the first transition state in the aqueous oxidation of the Ge-Ge bond of Ge(OH)2-Ge on an edge of a ten-atom cage cut from germanium and capped with H, as on a (100) face (a cluster model of germanium) by peracetic acid (3 further explicit waters, etchant at 1 mol/L, multistep oxidation; at this point: Ge-O forms and 2 H transfers) was studied in ωB97M-V/SMD//B3LYP-D4, where its Wiberg bond index of the Ge–Ge bond to the leaving group equals 0.91, its charge of the central Ge in Knizia's intrinsic atomic orbital scheme equals 0.92 e, its net atomic charge of the leaving Ge from IAO population analysis equals 0.02 e and its WBI of the forming Ge–O bond equals 0.20.
Within ωB97M-V/SMD//B3LYP-D4, the first transition state in the aqueous cleavage of the Ge-Ge bond of GeH3-GeH3 (a cluster model of germanium) by OH⁻ with N(CH3)4⁺ (3 further explicit waters, etchant at 1 mol/L, its parts already together, direct path with no adduct; at this point: Ge-O forms, Ge-Ge breaks and H transfer) is found to have a Wiberg bond index of the Ge–Ge bond to the leaving group of 0.46, a charge of the central Ge in Knizia's intrinsic atomic orbital scheme of 0.63 e, a net atomic charge of the leaving Ge from IAO population analysis of -0.22 e and a WBI of the forming Ge–O bond of 0.50.
Within ωB97M-V/SMD//B3LYP-D4, the first transition state in the aqueous cleavage of the Ge-Ge bond of Ge(GeH3)(OH)2-GeH3 (a cluster model of germanium) by OH⁻ (4 further explicit waters, etchant at 1 mol/L, associative path; at this point: Ge-O forms and H transfer) is found to have a Wiberg bond index of the Ge–Ge bond to the leaving group of 0.94, a charge of the central Ge in Knizia's intrinsic atomic orbital scheme of 0.92 e, a net atomic charge of the leaving Ge from IAO population analysis of 0.26 e and a WBI of the forming Ge–O bond of 0.09.
Within ωB97M-V/SMD//B3LYP-D4, the transition state in the aqueous cleavage of the Ge-Ge bond of GeH2-Ge on an edge of a ten-atom cage cut from germanium and capped with H, as on a (100) face (a cluster model of germanium) by HF (3 further explicit waters, etchant at 1 mol/L, direct path with no adduct; at this point: Ge-F forms, Ge-Ge breaks and 4 H transfers) is found to have a Wiberg bond index of the Ge–Ge bond to the leaving group of 0.09, a charge of the central Ge in Knizia's intrinsic atomic orbital scheme of 0.69 e, a net atomic charge of the leaving Ge from IAO population analysis of -0.23 e and a WBI of the forming Ge–F bond of 0.52.